Computed values

## ruthenium monosilicide (Pm-3m, No. 221), Pt on the Ru site (Pt(Ru))
r2SCAN results
net Bader charge of platinum: -1.14 e
Pt magnetic moment: 0 Bohr magnetons
defect relaxation volume: 4.2 Å^3
shortest Pt-Si interatomic distance: 2.60 Å
shortest Pt-Ru interatomic distance: 2.88 Å

## a shorted capacitor of polar (Pca21) Hf0.5Zr0.5O2 (001) between Ti-ended TiN(111) electrodes, 8 cation planes thick, ordered alloy, rock-salt TiN strained to fit the film, abrupt single-domain model, polarization counted from cubic fluorite, with 1/2 O added and 1/2 H added for each outermost cation at its top interface, polarized toward the top interface
PBEsol on r²SCAN+rVV10 geometries results
remark: the same calculation in HSE06 missed its lab check
n-type Schottky barrier with polarisation pointing away from the interface: 0.79 eV
electron injection barrier at the electrode to which the polarization points: 0.92 eV
hole barrier height for polarization directed away from the interface: 3.27 eV
hole Schottky barrier height with polarization pointing toward the interface: 3.15 eV

## antiparallel GaSe-type InS/ZrSe2 heterobilayer (InS on top) in AbC/AccA stacking, sites lettered from the bottom, anions in capitals, strained to a common lattice
r²SCAN+rVV10 results
remark: not checked against measurements
vertical distance between the nearest atomic planes of adjacent layers: 3.083 Å
electrostatic potential step Δφ across the slab (vacuum above minus below): -17.8 mV
interlayer C-mode frequency (rigid-layer approximation): 14.8 cm^-1
layer-breathing mode (LBM) frequency for rigid layers: 29.2 cm^-1
net electron gain of the top layer from the bottom layer: 0.48 ×10¹² cm⁻²

## ring-opening of surface-bound cyclo[CCHCHCHCH] into CHCHCHCCH* on the cobalt/silicon-terminated (110) facet of CoSi2
RPBE//rev-vdW-DF2 results
remark: the saddle is mainly another motion than the bond's breaking
intrinsic activation energy of the surface step, from the adsorbed reactant: 1.31 eV

## Sc dopant on the Zn sublattice at the (21-30)-plane 180° domain wall in wurtzite ZnO, an IDB* with a kink every 2½ cells, whose step moves those kinks, charge +1, one defect per 89 Å² of wall
HSE06 on r²SCAN+rVV10 geometries results
remark: not checked against measurements; uncorrected for its images' field, which can attract the wall
E_a for the wall step through the defect, easier direction: 0.214 eV
barrier to the wall stepping through the defect in the less favourable direction: 0.215 eV
highest overall energy barrier for domain-wall motion past the defect in the easier direction: 0.544 eV
overall migration barrier of the domain wall past the defect in the harder direction: 0.550 eV

## MgZnO2 (Pmc21) with Mo on 12.5% of the Mg sites (2.6×10²¹ cm⁻³), ordered alloy, periodic array of neutral dopants, at the undoped r2SCAN lattice, site symmetry 1, no spin-orbit coupling
LAK on r²SCAN geometries results
remark: not checked against measurements; the host is distorted throughout the cell; another form is close in energy, and other methods may prefer it
E_V(doped) − E_V(undoped) with the host cores aligned: -0.080 eV
Bloch character retained by the valence band edge: 70 %
Mo-projected weight of the valence-band edge: 0.5 %
valence band edge spin splitting (minority minus majority): 0.021 eV

## the reaction cyclo[C(CH3)(SiH2)CHCHCHCH]* → (MeCp)* + SiH2* on Si-terminated ZrSi2(021) (axes c < a < b)
RPBE//rev-vdW-DF2 results
remark: not checked against measurements
reaction energy at infinite separation of the adsorbed species: -0.52 eV

## La substituting for Hf at the 180° domain wall on (010) in ferroelectric orthorhombic (Pca2_1) HfO2, with the tetragonal pattern reversed and the polar layers in register, which is locally Pbca, at -2% biaxial strain across the polar axis, charge -1, defect at (0, 0, 0) of the non-polar parent's cell, one defect per 52 Å² of wall
HSE06 on r²SCAN+rVV10 geometries results
remark: not checked against measurements; uncorrected for its images' field, which can attract the wall
defect–domain-wall binding energy (positive = attractive): 0.064 eV
abs(E_domain 1 − E_domain 2) of the defect: 0.001 eV

## the reactant complex of the gas-phase ligand exchange ReF6 + AlI3 → ReF5I + AlFI2, doublet
PBE0-D3(BJ)//ωB97X-D3(BJ) results
remark: not checked against measurements; strong spin-orbit coupling is left out
enthalpy relative to the separated reactants at 298 K: -37.9 kJ mol⁻¹

## gaseous ZnEt(nBu), name: butyl(ethyl)zinc
binary-encounter-Bethe (BEB) theory on G0W0 levels//ωB97X-D3(BJ) results
remark: not checked against measurements
electron energy at the peak of the ionisation cross section: 76 eV

## restructured a-Si3N4 bearing F and NH, with 0.9 HF nm⁻² adsorbed, 1.16 nm² cell
HSE06//r²SCAN+rVV10 results
remark: a rebuilt layer, which a real surface needn't reach; one patch of a glass that a learned potential made
change in the vacuum level from the unmodified surface, with potentials aligned deep in the slab: -0.13 eV

## γ-InSe (R3m) doped with Si on 2% of the In sites (3.4×10²⁰ cm⁻³), bulk layered crystal, periodic array of neutral dopants, site beside 3 Se and 1 In (in its layer's lower half, along z), at the undoped r2SCAN+rVV10 lattice, site symmetry 3m, no spin-orbit coupling
TASK on r²SCAN+rVV10 geometries results
remark: not checked against measurements; another form is close in energy, and other methods may prefer it
E_F − E_C (rigid-band approximation, undoped host at the same electron concentration): 0.629 eV
DOS(E_F) of the pristine host under equivalent rigid-band electron doping: 2.5e+21 per eV per cm³